Computed values

crystal; symmetry; case; functional; remark; result
ordered Rb₁.₅K₀.₅NaBi; P3m1; Sn atom occupying a Bi lattice site (site 1 of 2), 1 in every 8 substituted; r2SCAN; -; "lattice parameter a 5.829 Å; c-axis lattice parameter 11.63 Å; average distance from the impurity site to the 3 nearest atoms 3.370 Å; volume change per atom 0.342 %"
TiV₅; C2/m; -; optB86b-vdW; -; DOS within ~0.4 eV of EF 1.689 states/eV per atom
Ba₃PbV₂O₈; Amm2; -; MACE-MPA-0 (machine-learned potential); -; atomic volume 16 A^3/atom
Ta₂NiS₄; P3̄m1; two-dimensional (2D) nanosheet, 1-layer; r²SCAN+rVV10; doubtful: differences from other cells or methods may come from unequal k-meshes, smearings or other settings; highest spin moment of any atom 0.923 μ_B